At the r²SCAN+U level, PuBrF (P4/nmm, tetragonal) shows a Fermi-level density of states of 0.15 per eV per atom.